With binary-encounter-Bethe (BEB) theory on G0W0 levels//ωB97X-D3(BJ), we obtain for gaseous AlMe2(iBu) (name: isobutyldimethylaluminium) (remark: not checked against measurements) a total ionisation cross section σ_ion for 70 eV electrons of 22.0 Å², a total ionisation cross section σ_ion for 100 eV electrons of 21.0 Å², a total ionisation cross section σ_ion for 200 eV electrons of 16.2 Å², a total ionisation cross section σ_ion for 500 eV electrons of 9.29 Å² and a total ionisation cross section σ_ion for 1000 eV electrons of 5.57 Å². With binary-encounter-Bethe (BEB) theory on G0W0 levels//ωB97X-D3(BJ), we obtain for gaseous NbF4 (name: niobium tetrafluoride) (remark: not checked against measurements) a total ionisation cross section σ_ion for 70 eV electrons of 8.22 Å², a total ionisation cross section σ_ion for 100 eV electrons of 8.80 Å², a total ionisation cross section σ_ion for 200 eV electrons of 8.07 Å², a total ionisation cross section σ_ion for 500 eV electrons of 5.34 Å² and a total ionisation cross section σ_ion for 1000 eV electrons of 3.40 Å². Calculations on gaseous Mn(OH)(hfac) (name: (hexafluoroacetylacetonato)(hydroxo)manganese) with binary-encounter-Bethe (BEB) theory on Hartree-Fock orbitals with an ωB97M-V threshold (remark: not checked against measurements) yield a total ionisation cross section σ_ion for 70 eV electrons of 17.7 Å², a total ionisation cross section σ_ion for 100 eV electrons of 19.1 Å², a total ionisation cross section σ_ion for 200 eV electrons of 17.6 Å², a total ionisation cross section σ_ion for 500 eV electrons of 11.7 Å² and a total ionisation cross section σ_ion for 1000 eV electrons of 7.45 Å². With binary-encounter-Bethe (BEB) theory on G0W0 levels//ωB97X-D3(BJ), we obtain for gaseous TiCp(OH)3 (name: (cyclopentadienyl)trihydroxotitanium) (remark: not checked against measurements) a total ionisation cross section σ_ion for 70 eV electrons of 21.7 Å², a total ionisation cross section σ_ion for 100 eV electrons of 21.5 Å², a total ionisation cross section σ_ion for 200 eV electrons of 17.6 Å², a total ionisation cross section σ_ion for 500 eV electrons of 10.6 Å² and a total ionisation cross section σ_ion for 1000 eV electrons of 6.52 Å². With binary-encounter-Bethe (BEB) theory on G0W0 levels//ωB97X-D3(BJ), we obtain for gaseous Ni(MeCp)H (name: hydrido(methylcyclopentadienyl)nickel) (remark: not checked against measurements) a total ionisation cross section σ_ion for 70 eV electrons of 18.0 Å², a total ionisation cross section σ_ion for 100 eV electrons of 17.9 Å², a total ionisation cross section σ_ion for 200 eV electrons of 14.9 Å², a total ionisation cross section σ_ion for 500 eV electrons of 9.29 Å² and a total ionisation cross section σ_ion for 1000 eV electrons of 5.79 Å². With binary-encounter-Bethe (BEB) theory on G0W0 levels//ωB97X-D3(BJ), we obtain for gaseous CoI2 (name: cobalt diiodide) (remark: not checked against measurements) a total ionisation cross section σ_ion for 70 eV electrons of 13.7 Å², a total ionisation cross section σ_ion for 100 eV electrons of 12.8 Å², a total ionisation cross section σ_ion for 200 eV electrons of 9.92 Å², a total ionisation cross section σ_ion for 500 eV electrons of 5.85 Å² and a total ionisation cross section σ_ion for 1000 eV electrons of 3.58 Å². With binary-encounter-Bethe (BEB) theory on Hartree-Fock orbitals with an ωB97M-V threshold, we obtain for gaseous Y(NH2)(OiPr)2 (name: amidodiisopropoxoyttrium) (remark: not checked against measurements) a total ionisation cross section σ_ion for 70 eV electrons of 25.5 Å², a total ionisation cross section σ_ion for 100 eV electrons of 25.2 Å², a total ionisation cross section σ_ion for 200 eV electrons of 20.4 Å², a total ionisation cross section σ_ion for 500 eV electrons of 12.2 Å² and a total ionisation cross section σ_ion for 1000 eV electrons of 7.42 Å². Calculations on gaseous GaCl (name: gallium monochloride) with binary-encounter-Bethe (BEB) theory on G0W0 levels//ωB97X-D3(BJ) (remark: not checked against measurements) yield a total ionisation cross section σ_ion for 70 eV electrons of 6.94 Å², a total ionisation cross section σ_ion for 100 eV electrons of 6.62 Å², a total ionisation cross section σ_ion for 200 eV electrons of 5.26 Å², a total ionisation cross section σ_ion for 500 eV electrons of 3.25 Å² and a total ionisation cross section σ_ion for 1000 eV electrons of 2.05 Å².